Simulation summary

Compound; Space group; Functional; Result
copper nickel cobalt oxide CuNiCoO4; C2/m, monoclinic; r2SCAN+U; "site-resolved magnetic moment (Cu) 0.61 Bohr magnetons; site-resolved magnetic moment (Ni) -1.15 Bohr magnetons"
praseodymium cobalt germanide PrCoGe2; Cmcm, orthorhombic; DFT (r2SCAN); Fermi-level density of states 0.37 per eV per atom
copper cadmium rhodium fluoride CuCdRhF6; P4_2nm, tetragonal; DFT (r2SCAN); atomic volume 13.2 Å³ per atom
dysprosium molybdenum oxide Dy2Mo2O7; I4_1/a, tetragonal; r2SCAN+U; average molybdenum spin moment with its induced spin polarisation included 2 Bohr magnetons
yttrium gallium aluminum germanide Y3Ga3AlGe2; P-62m, hexagonal; DFT (r2SCAN); Fermi-level density of states 0.36 per eV per atom
Na2PbPuCl8; P2/m; r2SCAN+rVV10 shifted to the HSE06 gap; "calculated onset–gap separation (E_onset − E_gap) 0.31 eV; direct-transition absorption onset at α = 10 × 10⁴ cm⁻¹ 4.35 eV; α_direct at λ = 589 nm 1.4 per μm; ideal PCE at 0.5 μm absorber thickness (direct transitions only) 21.6 %"
magnesium manganese chromium oxide MgMn3CrO8; C2/m, monoclinic; r2SCAN+U; μ_0M_s 0.59 T
SrRhAs; I41md; DFT (r2SCAN); absorptive part ε2 of the interband dielectric function averaged from 800 to 2500 nm 28
BaMnV2O8; P-3; hybrid DFT (HSE06); magnitude of the largest Mn magnetic moment within atomic spheres 2.58 Bohr magnetons
strontium tin silicide SrSnSi; C2/m, monoclinic; DFT (r2SCAN); "unscreened plasma energy of the conduction electrons 1.66 eV; smallest principal value of unscreened ħω_p 1.24 eV; lowest volume plasmon energy Ep 12.68 eV; interband transition threshold 0.32 eV; solar absorptance at zero transmittance 55 %; visible light transmittance of a 10 nm film 24 %"
Na3Cr3TiS8; R-3m; DFT (r2SCAN); paramagnetic Curie–Weiss temperature 11 K
Fr2VSe2S; C2/m, monoclinic; r2SCAN+rVV10 shifted to the HSE06 gap; "calculated onset–gap separation (E_onset − E_gap) 0.11 eV; direct-transition absorption onset at α = 10 × 10⁴ cm⁻¹ 3.22 eV; α_direct at λ = 589 nm 0.00 per μm; ideal PCE at 0.5 μm absorber thickness (direct transitions only) 11.4 %"
Cs4MnAs2S8; P-1, triclinic; r2SCAN+rVV10; paramagnetic Curie–Weiss temperature -27 K
Y-Zr compound YZr7; Fm-3m, cubic; DFT (r2SCAN); "ε2^inter(3 eV) 15; ε2^inter(5 eV) 6.4"
Nd2CuGe2O8; Cm, monoclinic; DFT (r2SCAN); "stiffness matrix element C11 176 GPa; stiffness matrix element C12 93.4 GPa; stiffness matrix element C13 72.9 GPa; stiffness matrix element C22 262 GPa; stiffness matrix element C23 71.3 GPa; stiffness matrix element C33 127 GPa"
SrRhGa4Ge2; P4/mmm; DFT (r2SCAN); resistivity × MFP, worst axis 30.3 ×10⁻¹⁶ Ω m²